First-principles data

Formula & Case & Method & Remark & Result \\
\hline
α-cristobalite SiO2(101) with 4.9 single silanols per nm² & surface O atom (bonded to H and Si, and to In of the adsorbate; donating an H bond to O; 0.1 Å below the adsorbate-free surface's top heavy atom) beside intact adsorbed InCl3, coverage 0.61 per nm² & r2SCAN ΔSCF on r2SCAN+rVV10 geometries & its lab check passed, but had no case like this & core-level O 1s binding energy (from the vacuum level of the adsorbate-free surface, calibrated to one measured line) 539.44 eV; core-level O 1s binding-energy shift (relative to the substrate's own line) 1.47 eV; initial-state part of the O 1s shift (relative to the substrate's own line) 1.45 eV; final-state (screening) part of the O 1s shift (relative to the substrate's own line) 0.02 eV \\
hydroxylated monoclinic HfO2(-111) surface (2.3 terminal OH/nm², 2.3 bridging OH/nm²) & surface O atom (bonded to 3 Hf, and to Hf of the adsorbate; 1.1 Å below the adsorbate-free surface's top heavy atom) beside the adsorbed product of the step O-Hf(C5H5)(NMe2)2* + O3 → O-Hf(C5H5)(NMe2)(NMeCH2-OOOH)* (earlier: HfCp(NMe2)3 binds at O-H and loses NMe2 as HNMe2), surface concentration Γ = 0.76 nm⁻² & r2SCAN ΔSCF on r2SCAN+rVV10 geometries & its lab check passed, but had no case like this; the product may have lower forms & core-level O 1s binding energy (from the vacuum level of the adsorbate-free surface, calibrated to one measured line) 535.15 eV; core-level O 1s binding-energy shift (relative to the substrate's own line) -0.05 eV; initial-state part of the O 1s shift (relative to the substrate's own line) -0.02 eV; final-state (screening) part of the O 1s shift (relative to the substrate's own line) -0.03 eV \\
clean α-Al2O3(0001) & surface O atom (bonded to 3 Al, and to Hf of the adsorbate; level with the adsorbate-free surface's top heavy atom; one of 3 alike) beside reacted HfI4 (split into HfI3 (on Al and O) and I (on Al)), surface concentration Γ = 0.73 nm⁻² & HSE06 ΔSCF on r2SCAN+rVV10 geometries & its lab check passed, but had no case like this; other products may be lower & core-level O 1s binding energy (from the vacuum level of the adsorbate-free surface, calibrated to one measured line) 536.68 eV; core-level O 1s binding-energy shift (relative to the substrate's own line) 1.45 eV \\
GaN(10-10) with one OH on each surface Ga atom and one H on each surface N atom & surface O atom (bonded to H and Ga; accepting an H bond from N; level with the surface's top heavy atom; one of 6 alike) & HSE06 ΔSCF on r2SCAN+rVV10 geometries & its lab check passed, but had no case like this & core-level O 1s binding energy (from the vacuum level, calibrated to one measured line) 536.28 eV \\
amorphous InGaZnO4 surface with OH at an areal density of 6.9 nm⁻² & surface O atom (bonded to Ga, and to Zn of the adsorbate; 0.7 Å above the adsorbate-free surface's top heavy atom) beside the adsorbed product of the step O-H* + O-ZnEt* → (O)2Zn* + C2H6 (earlier: ZnEt2 binds at O-H and loses Et as C2H6), surface concentration Γ = 0.86 nm⁻² & HSE06 ΔSCF on r2SCAN+rVV10 geometries & its lab check passed, but had no case like this; one small patch, and a learned potential made the glass; the surface is metastable, as it has a lower form; the product may have lower forms & core-level O 1s binding energy (from the vacuum level of the adsorbate-free surface, calibrated to one measured line) 534.73 eV; core-level O 1s binding-energy shift (relative to the substrate's own line) 0.19 eV \\
clean monoclinic ZrO2(-111) slab & O atom (in CHO2; bonded to C, and to Zr of the surface; one of 2 alike) of reacted HCOOH (split into CHO2 (on Zr) and H (on O)), surface concentration Γ = 0.75 nm⁻² & PBEsol ΔSCF on r2SCAN+rVV10 geometries & its lab check passed, but had no case like this; other products may be lower & core-level O 1s binding energy (from the vacuum level of the adsorbate-free surface, calibrated to one measured line) 537.48 eV; core-level O 1s binding-energy shift (relative to the substrate's own line) 2.14 eV \\
Ru(0001), with a quarter layer of O in hcp hollows (2×2) & surface O atom (bonded to 3 Ru, and to Ti of the adsorbate; 0.4 Å above the adsorbate-free surface's top heavy atom; one of 2 alike) beside reacted TiCl4 (split into Cl3Ti (on O and Ru) and Cl (on Ru)), coverage 0.99 per nm² & RPBE ΔSCF on r2SCAN+rVV10 geometries & its lab check passed, but had no case like this; other products may be lower & core-level O 1s binding energy (from the Fermi level, calibrated to one measured line) 530.25 eV \\
bare RuAl(110) surface & O atom (in O3Ru; bonded to Ru) of reacted RuO4 (split into O2Ru (on Al and Ru) and 2 × O (on Al and Ru)), surface concentration Γ = 1.00 nm⁻² & RPBE ΔSCF on r2SCAN+rVV10 geometries & its lab check passed, but had no case like this; other products may be lower & core-level O 1s binding energy (from the Fermi level, calibrated to one measured line) 529.32 eV \\